First-principles data

compound, symmetry, case, theory, calculated VBM–CBM gap [eV]
BaSr2Tl3S3Cl3, Cm, -1% biaxial strain in the (001) plane, M06-2X, 5.5
HgIn4As4S, #160, on the lattice of HgIn4P4S, HSE12s, 0.7